formula & symmetry & system & functional & remark & result \\
\hline
As$_{16}$Ga$_{2}$In$_{12}$LiMgMn & C2 & - & r2SCAN+rVV10 & - & shear modulus 26 GPa; Young's modulus 68 GPa \\
Be$_{2}$S$_{3}$Zn & P6$_{1}$ & - & hybrid DFT (HSE06) & - & calculated band gap 4.8 eV \\
PtTe$_{16}$Zn$_{15}$ & I-42m & - & r2SCAN+rVV10 & - & density 5.98 g/cm³; energy above competing phases 62 meV/atom; cohesive energy 2.70 eV/atom \\
MgNiInTaO6 & R3 & - & DFT (r2SCAN) & the magnetic order is undecided & largest atomic moment 1.64 μB; magnetisation 0.21 T; lead of parallel spins over the best other order 0.0 meV per magnetic atom \\
F$_{5}$MgSb & P2$_{1}$/c & - & DFT (r2SCAN) & - & shear modulus 29 GPa; Young's modulus 73 GPa \\
Al$_{2}$BaSe$_{4}$ & Cccm & - & r2SCAN+rVV10 & - & formation energy -1.5 eV per atom \\
F$_{6}$SSn$_{4}$ & R3 & - & optB86b-vdW & - & net magnetic moment 0.0 μB per atom \\
BeN$_{4}$Si$_{2}$Zn & Pmn2$_{1}$ & - & hybrid DFT (HSE06) & - & calculated band gap 5.6 eV \\
CsNb$_{4}$O$_{10}$ & C2/m & - & DFT (r2SCAN) & - & formation energy -2.8 eV per atom \\
Ba$_{3}$OSn & Imma & - & hybrid DFT (HSE06) & - & calculated band gap 0.0 eV \\
P$_{2}$Zr & C2/m & - & DFT (r2SCAN) & - & formation energy -0.9 eV per atom \\
MnIn2O4 & Fd-3m & - & r2SCAN+U & - & largest atomic moment 4.15 μB; magnetisation 0.00 T; lead of parallel spins over the best other order -11 meV per magnetic atom \\
AlTcSi23O47 & P1 & - & DFT (r2SCAN) & - & net magnetic moment 0.0 μB per atom \\
I$_{6}$Na$_{2}$Pa & Pnnm & - & r2SCAN+rVV10 & - & shear modulus 7 GPa; Young's modulus 18 GPa \\
P$_{2}$Ra$_{2}$S$_{6}$ (001) surface & P-1 & - & r2SCAN+rVV10 & - & surface energy 0.3 J/m² \\
SrCa2MoO6 & P-1 & - & r2SCANh & - & calculated least direct gap 3.76 eV; density 4.15 g/cm³; energy above competing phases 58 meV/atom \\
IrLaReSi$_{2}$ & I-4m2 & - & DFT (r2SCAN) & - & bulk modulus 136 GPa \\
B$_{3}$W$_{2}$Zr (010) surface & Cmcm & - & DFT (r2SCAN) & - & work function 3.7 eV \\
Ti2FeAl3 & R-3m & (21-31) surface & DFT (r2SCAN) & - & surface energy 1.9 J/m² \\
Mg$_{6}$Se$_{7}$SnTe$_{7}$Zn$_{7}$ (01-15) surface & R3 & - & DFT (r2SCAN) & - & surface energy 0.5 J/m² \\
α-PbO2-type O$_{2}$Ti & - & - & r2SCAN+rVV10 & - & net magnetic moment 0.0 μB per atom \\
double perovskite Ba$_{2}$InNbO$_{6}$ & - & - & hybrid DFT (HSE06) & - & calculated band gap 5.2 eV \\
GdLa (10-12) surface & P6$_{3}$/mmc & - & DFT (r2SCAN) & - & work function 3.2 eV \\
Br$_{8}$CdPb$_{2}$Zn & I-4 & - & r2SCAN+rVV10 & - & net magnetic moment 0.0 μB per atom \\